Calculated properties

## TaNi2Te2 (space group Pnma)
r2SCAN+rVV10 results
barrier to sliding: 1.40 meV/Å²
barrier to sliding, at the harder gap if there are two: 1.40 meV/Å²

## Rh2Th2O7 (space group Fd-3m)
r2SCAN+U results
calculated band gap: 1.3 eV

## MgGa2SiAs4 (space group I-42m)
the study of doping limits (r2SCAN, against HSE06's band edges) results
n-type doping limit below the conduction-band bottom: 0.43 eV
p-type doping limit above the valence-band top: 0.56 eV

## WO3 (space group Pmn21)
DFT (r2SCAN) results
bulk modulus: 130 GPa
expt.: WO3 (P21/c): bulk modulus 27 GPa

## Hf3Se2 (space group I4/mmm), spin-restricted
r2SCAN+rVV10 results
density: 10.91 g/cm³
cohesive energy: 6.18 eV/atom
states at Fermi level: 0.30 per eV per atom

## SrCaSi (space group P4/nmm)
r2SCAN+rVV10 results
net moment: 0.0 μB per atom

## MnNi2CdSb2(110) slab (space group I-42d)
DFT (r2SCAN) results
work function: 4.5 eV

## Ti5AlGe3 (space group P63/mcm)
a learned potential, on a structure that the potential relaxed and DFT didn't results
volume by a learned potential, on a structure that it relaxed and DFT didn't: 15.61 Å³ per atom
formation energy by a learned potential, on a structure that it relaxed and DFT didn't: -0.575 eV per atom
energy above rivals by a learned potential, on a structure that it relaxed and DFT didn't: 78 meV per atom

## Ni2ScTe4 (space group P-3m1)
r2SCAN+rVV10 results
energy of formation: -0.5 eV per atom

## PbLaBiO6 (space group P312)
DFT (r2SCAN) results
energy of formation: -1.7 eV per atom

## CoVO4 (space group Cmcm), element: Co
PBEsol+U+V results
mean U by linear response: 8.85 eV
mean V to the ligands by linear response: 1.41 eV
d share of the valence-band top by PBEsol+U+V: 7 %

## LuZr2TaPbC3 (space group P63mc)
DFT (r2SCAN) results
mean surface energy of the equilibrium shape: 1.68 J/m²
share of the equilibrium shape on its main form of face: 35 %
flatness of the equilibrium shape: 1.2
elongation of the equilibrium shape: 1
sphericity of the equilibrium shape: 0.88
formation energy of a 5 nm particle: -0.603 eV per atom

## K3NaIr8Zn4Ge8 (space group P4mm)
DFT (r2SCAN) results
net moment: 0.0 μB per atom

## Sc2P3N7 (space group P-421m)
hybrid DFT (HSE06) results
calculated least direct gap: 4.66 eV

## PbTa2S4(100) slab (space group Pmc21)
DFT (r2SCAN) results
remark: on (100), nearest to Pb and S
barrier to splitting gaseous H2 in r2SCAN: 1.13 eV
transition-state energy for splitting H2 in r2SCAN: 1.13 eV

## In3GaN4(210) slab (space group Pmn21)
r2SCAN+rVV10 results
surface energy: 1.7 J/m²

## Cu6Cd5PdAl6S18 (space group Cm)
r2SCANh results
calculated band gap: 0.6 eV

## CsLiNi12Ta2O18 (space group C2/m)
r2SCAN+U results
energy of formation: -1.7 eV per atom

## CdZnSe2 (space group P-4m2)
r2SCAN+rVV10 results
volume: 25 Å³ per atom

## PaSc5C5 (space group Cm)
DFT (r2SCAN) results
shear modulus: 85 GPa
Young's modulus: 206 GPa

## Li2Tl2GeS4 (space group C222)
DFT (r2SCAN) results
density: 4.72 g/cm³
energy above competing phases: 19 meV/atom
cohesive energy: 3.40 eV/atom

## MgCo8CdB8 (space group P21/m)
DFT (r2SCAN) results
largest atomic moment: 0.76 μB
magnetisation: 0.00 T
size of the spin polarisation at Fermi level: 0.00 %
lead of parallel spins over the best other order: -10 meV per magnetic atom

## FeCo7Cu2Te2 (space group P3m1)
DFT (r2SCAN) results
energy of formation: 0.0 eV per atom

## Ni(IO3)2 (space group Pa-3)
r2SCAN+U results
bulk modulus: 43 GPa

## CuInGaO4 (space group P21/m)
DFT (r2SCAN) results
net moment: 0.0 μB per atom

## MgMnO3(11-20) slab (space group R3c)
DFT (r2SCAN) results
ionization potential: 6.4 eV

## La3Co4Si2B2Br (space group I-4m2)
DFT (r2SCAN) results
bulk modulus: 94 GPa

## ZrOsB (space group Pmma)
DFT (r2SCAN) results
energy of formation: -0.7 eV per atom

## SnPBr (space group I41/a)
r2SCAN+rVV10 results
energy of formation: -0.4 eV per atom

## Be2W3P4N12 (space group Cmcm)
r2SCAN+rVV10 results
net moment: 0.0 μB per atom

## Pd2Bi (space group I4/mmm)
DFT (r2SCAN) results
density: 12.56 g/cm³
energy above competing phases: 31 meV/atom
cohesive energy: 3.73 eV/atom
states at Fermi level: 0.39 per eV per atom

## AcNi2As2 (space group I4/mmm)
DFT (r2SCAN) results
calculated band gap: 0.0 eV